Calculated properties

crystal & space group & case & experiment & functional & remark & result \\
\hline
CdPb2S3 & Immm & - & - & PET-OMat-S (machine-learned potential) & without LO-TO splitting & highest zone-center phonon 219 cm-1 \\
NbVN$_2$ & Pmm2 & superlattice, 1/1 stacking & - & HSE06 hybrid DFT & - & elastic Debye temperature 911.0 K \\
MgGeP$_2$O$_8$ & C2/m & +2% [001] uniaxial strain & - & B3PW91 & - & calculated band gap 5.77 eV \\
SrCaW2O8 & I-4 & - & - & DFT (PBEsol) & - & shear modulus (Hill average) 32.50 GPa; Young's modulus (Hill average) 85.32 GPa; elastic constant C11 130.9 GPa; elastic constant C12 64.00 GPa; elastic constant C13 45.90 GPa \\
Zr$_4$Ta$_4$ZnAu$_3$ & I4mm & - & - & DFT (PBEsol) & without LO-TO splitting & highest zone-center phonon 204 cm-1 \\
Ta$_3$Ni & Pm$\bar{3}$n & - & - & HSE06 hybrid DFT & - & volume 16.3 Å³/atom \\
In2AlGaAs2Sb2 & Pm & -3% biaxial strain in the (001) plane & - & PET-OMAD-S (machine-learned potential) & - & energy relative to the unstrained cell 15.82 meV/atom; mean in-plane stress, positive in tension -2.963 GPa \\
CdSe & R3m & -3% [1$\bar{1}$00] uniaxial strain, lateral dimensions fixed & unstrained CdSe (phase not stated): band gap 1.74 eV (bulk material) & DFT (PBEsol) & - & calculated band gap 0.50 eV \\
ordered Mg$_{0.25}$Hg$_{0.75}$O & P$\bar{4}$3m & - & - & HISS & doubtful & calculated smallest direct gap 0.998 eV \\
GaAlBAs$_3$ & P3m1 & - & - & WC & - & elastic Debye temperature 396.6 K \\
LaAgSeS & P3m1 & - & - & SevenNet-0 (machine-learned potential) & - & bulk modulus 49 GPa \\
perovskite YGaO$_3$ & Pnma & - & - & HSE06 hybrid DFT & - & volume 10.9 Å³/atom \\